{"formula": "Cd2Hg2Te5Zn", "sg": "R3m", "case": "+1.5% biaxial strain in the (0001) plane", "xc": "DFT-PBE", "(0001) out-of-plane strain [%]": -1.052}